With rev-vdW-DF2, we obtain for the band of the symmetric Si-H stretch of SiH2 bonded to Cl and Si (one mode per cell) at the reacting site after the step SiH2Cl2(g) → SiH2Cl* + Cl* (at the two atoms of one dimer (bare Si and bare Si)) on otherwise H-passivated Si(001)-(2×1) surface (2.4 nm² supercell) (remark: the product may have lower forms) a harmonic frequency of 2129 cm-1.